AsSeCl [P21/m, monoclinic] by HSE06+D3 -> calculated bandgap 1.54 eV
V3PdCu [I4mm], (110) surface, 6.4 Å film by HSEsol -> calculated bandgap 0.00 eV
β-ZrBaF6(110), 6.3 Å film by HSE03 -> calculated bandgap 8.22 eV
TiZr2HfS8 [Pm, monoclinic], two-dimensional structure, 2 layers by HSE06+D3 -> calculated bandgap 1.53 eV